According to RPBE, Ti substituting for Ir at the coincidence interface of IrAl(110) with O-terminated α-quartz SiO2(0001) (one solute atom per 1.27 nm², matched at 10:6 surface cells, rotated by 0°, SiO2 strained by 1.4% and -0.6%) (remark: the same calculation in r2SCAN missed its lab check; an idealized interface, with no sites tried inside the SiO2; the partner has distorted; the conductor would break within itself first; the fracture surfaces are metastable; the bare oxygen-rich face may have a lower form) has a Rice-Wang change in the work of separation per solute atom (negative if embrittling) (solute on the IrAl fracture surface) of 0.90 eV.

According to DFT (r2SCAN), Zn at the coincidence interface of Ir(111) with Si-terminated 3C-SiC(111) (one solute atom per 0.77 nm², matched at 4:3 surface cells, rotated by 30°, SiC strained by 1.9% and 1.9%) (remark: this method missed its lab check; an idealized interface, with no sites tried inside the SiC; the conductor would break within itself first; includes a transfer of charge that parted faces wouldn't have) has a Rice-Wang change in the work of separation per solute atom (negative if embrittling) (solute on the SiC fracture surface) of 0.09 eV and a change in the work of separation per area (solute on the SiC fracture surface) of 0.02 J/m².

According to RPBE, Fe segregant at the Σ11 (113)[1-10] STGB in fcc Cu (solute concentration at the boundary of 1 atom/0.85 nm²) (remark: only its sign in r2SCAN was checked against measurements) has a Rice-Wang change in the work of separation per solute atom (negative if embrittling) (solute left where the cleavage finds it) of 0.33 eV.

According to DFT (r2SCAN), Sn at the coherent interface of Ir(111) with Ru(0001) (one solute atom per 0.77 nm², matched at 1:1 surface cells, rotated by 0°, Ru strained by 0.5% and 0.5%) (remark: this method missed its lab check; an idealized interface, with no sites tried inside the Ru; the conductor would break within itself first) has a Rice-Wang change in the work of separation per solute atom (negative if embrittling) (solute on the Ru fracture surface) of -1.74 eV and a change in the work of separation per area (solute on the Ru fracture surface) of -0.36 J/m².

According to RPBE, tantalum substituted for titanium at the (131) twin boundary in C54-structured TiSi2 (A = 0.73 nm² per solute, unit cell set with c > b > a) (remark: not checked against measurements) has a Rice-Wang change in the work of separation per solute atom (negative if embrittling) (solute left where the cleavage finds it) of 0.60 eV.

At the RPBE level, Fe-doped Cu(111)/bcc Ta(110) coincidence interface (1 solute per 0.78 nm², 14:10 surface unit cell match, twist angle 10.2°, Ta strain 3.1% and -2.7%) (remark: the same calculation in r2SCAN missed its lab check; an idealized interface, with no sites tried inside the Ta; the conductor would break within itself first) shows a Rice-Wang change in the work of separation per solute atom (negative if embrittling) (solute on the Ta fracture surface) of 0.04 eV.

At the DFT (r2SCAN) level, La-doped Σ3 (111)[1-10] symmetric tilt grain boundary in bcc Mo (solute concentration at the boundary of 1 atom/0.69 nm²) (remark: only its sign was checked against measurements) shows a Rice-Wang change in the work of separation per solute atom (negative if embrittling) (solute at its most stable site on either fracture surface) of -3.38 eV and a change in the work of separation per area (solute at its most stable site on either fracture surface) of -0.79 J/m².

At the RPBE level, interfacial Sn in the Rh(111)/Si3N4(0001) coincidence interface (beta polymorph of Si3N4) (Γ = 1/1.56 atoms/nm², 25:3 interface supercell, twisted by 30°, Si3N4 lattice strained 2% and 2%) (remark: the same calculation in r2SCAN missed its lab check; an idealized interface, with no sites tried inside the Si3N4; the fracture surfaces are metastable) shows a Rice-Wang change in the work of separation per solute atom (negative if embrittling) (solute on the Rh fracture surface) of -0.75 eV.

At the RPBE level, W (bcc) sigma-5 (310)[001] symmetric tilt boundary containing Sn (solute concentration at the boundary of 1 atom/0.79 nm²) (remark: only its sign in r2SCAN was checked against measurements) shows a Rice-Wang change in the work of separation per solute atom (negative if embrittling) (solute at its most stable site on either fracture surface) of -2.84 eV.

At the RPBE level, Cl substituting for Si at the coincidence interface of Si-terminated NiSi2(111) with O-terminated α-quartz SiO2(0001) (one solute atom per 0.88 nm², matched at 7:4 surface cells, rotated by 19.1°, SiO2 strained by 2.4% and 2.4%) (remark: the same calculation in r2SCAN missed its lab check; an idealized interface, with no sites tried inside the SiO2; the partner has distorted; the conductor would break within itself first; the bare oxygen-rich face may have a lower form) shows a Rice-Wang change in the work of separation per solute atom (negative if embrittling) (solute on the NiSi2 fracture surface) of -1.61 eV.

At the DFT (r2SCAN) level, Pt at the coincidence heterointerface formed by Ta-terminated trigonal Ta2N(0001) and Cu(111) (Γ = 1/0.72 atoms/nm², 13:9 interface supercell, twisted by 13.9°, Ta2N lattice strained -1.2% and -1.2%) (remark: this method missed its lab check; an idealized interface, with no sites tried inside the Ta2N; the conductor would break within itself first) shows a Rice-Wang change in the work of separation per solute atom (negative if embrittling) (solute on the Cu fracture surface) of 0.16 eV and a change in the work of separation per area (solute on the Cu fracture surface) of 0.04 J/m².

At the RPBE level, Cr at the Σ11 (113)[1-10] symmetric tilt grain boundary in fcc Rh (one solute atom per 0.84 nm²) (remark: only its sign in r2SCAN was checked against measurements) shows a Rice-Wang change in the work of separation per solute atom (negative if embrittling) (solute left where the cleavage finds it) of 0.33 eV.

According to RPBE, fcc Al symmetric tilt Σ5 (310)/[001] GB with H solute (solute concentration at the boundary of 1 atom/1.01 nm²) (remark: only its sign in r2SCAN was checked against measurements) has a Rice-Wang change in the work of separation per solute atom (negative if embrittling) (solute at its most stable site on either fracture surface) of -0.57 eV.

At the DFT (PBEsol) level, Ni at the (20-21)[1-210] symmetric tilt grain boundary of hcp Ru (solute concentration at the boundary of 1 atom/0.72 nm²) (remark: only its sign in r2SCAN was checked against measurements) shows a Rice-Wang change in the work of separation per solute atom (negative if embrittling) (solute at its most stable site on either fracture surface) of -0.36 eV.

At the DFT (r2SCAN) level, Mn substitution for Si at the Si-terminated CoSi2(111) ∥ N-terminated wurtzite AlN(000-1) CSL interface (Γ = 1/1.10 atoms/nm², 9:13 interface supercell, twisted by 13.9°, AlN lattice strained 0.7% and 0.7%) (remark: this method missed its lab check; an idealized interface, with no sites tried inside the AlN; the conductor would break within itself first) shows a Rice-Wang change in the work of separation per solute atom (negative if embrittling) (solute on the CoSi2 fracture surface) of 0.44 eV and a change in the work of separation per area (solute on the CoSi2 fracture surface) of 0.06 J/m².

At the DFT (r2SCAN) level, Mn segregant at the Ta-terminated Ir(111)/WC-type TaN(0001) coincidence interface (Γ = 1/1.02 atoms/nm², 16:13 interface supercell, twisted by 13.9°, TaN lattice strained 2.7% and 2.7%) (remark: this method missed its lab check; an idealized interface, with no sites tried inside the TaN; the host has moments that may be an artifact; the conductor would break within itself first) shows a Rice-Wang change in the work of separation per solute atom (negative if embrittling) (solute on the TaN fracture surface) of 0.76 eV and a change in the work of separation per area (solute on the TaN fracture surface) of 0.12 J/m².

At the DFT (r2SCAN) level, interstitial oxygen at the (111) twin boundary in NiSi (MnP structure type) (solute concentration at the boundary of 1 atom/1.14 nm²) (remark: not checked against measurements; the cut leaves faces that lie above the crystal's plain ones) shows a Rice-Wang change in the work of separation per solute atom (negative if embrittling) (solute left where the cleavage finds it) of -1.16 eV, a change in the work of separation per area (solute left where the cleavage finds it) of -0.16 J/m² and a free-surface segregation energy from its most stable form, which pushes one Ni off its site into an interstice, in bulk NiSi (negative if bound) (solute left where the cleavage finds it) of -3.13 eV.

At the DFT (r2SCAN) level, Sn_W at the (112)[1-10] symmetric tilt grain boundary in C11b WSi2 (solute concentration at the boundary of 1 atom/0.82 nm²) (remark: not checked against measurements) shows a Rice-Wang change in the work of separation per solute atom (negative if embrittling) (solute left where the cleavage finds it) of -3.15 eV, a change in the work of separation per area (solute left where the cleavage finds it) of -0.62 J/m² and a free-surface segregation energy from a substitutional site in bulk WSi2 (negative if bound) (solute left where the cleavage finds it) of -5.71 eV.

According to DFT (PBEsol), Ta at the coincidence-site interface formed by joining Cu(111) to Ti(0001) (1 solute per 0.66 nm², 4:3 surface unit cell match, twist angle 30°, Ti strain -0.6% and -0.6%) (remark: the same calculation in r2SCAN missed its lab check; an idealized interface, with no sites tried inside the Ti; the conductor would break within itself first) has a Rice-Wang change in the work of separation per solute atom (negative if embrittling) (solute on the Cu fracture surface) of 0.37 eV.

According to RPBE, Ti substituting for Co at the coincidence interface of Si-terminated CoSi2(111) with N-terminated WC-type TaN(0001) (Γ = 1/0.86 atoms/nm², 7:12 interface supercell, twisted by 10.9°, TaN lattice strained -2.2% and -2.2%) (remark: the same calculation in r2SCAN missed its lab check; an idealized interface, with no sites tried inside the TaN; a lower structure may exist; the clean interface may be only metastable; the conductor would break within itself first; the fracture surfaces are metastable) has a Rice-Wang change in the work of separation per solute atom (negative if embrittling) (solute on the CoSi2 fracture surface) of 2.34 eV.

At the DFT (r2SCAN) level, Ti at the coincidence interface of Ir(111) with N-terminated wurtzite AlN(000-1) (one solute atom per 0.77 nm², matched at 4:3 surface cells, rotated by 30°, AlN strained by 1% and 1%) (remark: this method missed its lab check; an idealized interface, with no sites tried inside the AlN; the fracture surfaces are metastable; includes a transfer of charge that parted faces wouldn't have) shows a Rice-Wang change in the work of separation per solute atom (negative if embrittling) (solute on the AlN fracture surface) of -1.84 eV and a change in the work of separation per area (solute on the AlN fracture surface) of -0.38 J/m².

According to DFT (r2SCAN), Pd-doped Ru(0001)/bcc Ta(110) coincidence interface (1 solute per 0.76 nm², 6:5 surface unit cell match, twist angle 19.5°, Ta strain 0.2% and -1.8%) (remark: this method missed its lab check; an idealized interface, with no sites tried inside the Ta; the conductor would break within itself first) has a Rice-Wang change in the work of separation per solute atom (negative if embrittling) (solute on the Ta fracture surface) of -1.22 eV and a change in the work of separation per area (solute on the Ta fracture surface) of -0.26 J/m².

According to DFT (r2SCAN), fcc Au symmetric tilt Σ5 (310)/[001] GB with H solute (solute concentration at the boundary of 1 atom/0.54 nm²) (remark: only its sign was checked against measurements) has a Rice-Wang change in the work of separation per solute atom (negative if embrittling) (solute at its most stable site on either fracture surface) of -0.54 eV and a change in the work of separation per area (solute at its most stable site on either fracture surface) of -0.16 J/m².

At the DFT (PBEsol) level, the B interstitial at the coincidence-lattice interface between Si-terminated CoSi2(111) and Ru(0001) (1 solute per 0.86 nm², 7:13 surface unit cell match, twist angle 5.2°, Ru strain 2% and 2%) (remark: the same calculation in r2SCAN missed its lab check; an idealized interface, with no sites tried inside the Ru; it's nearly two separate defects in one place; on the faces it's nearly two separate defects; the conductor would break within itself first) shows a Rice-Wang change in the work of separation per solute atom (negative if embrittling) (solute on the CoSi2 fracture surface) of 0.39 eV.